Calculated properties

compound; space group; system; method; total spin magnetic moment of the cell [μ_B]; maximum atom-resolved spin moment [μ_B]
Ga2PbBr6; R3; Ge substituting for Ga (site 1 of 2), 1 in 8; rVV10; 1; 0.207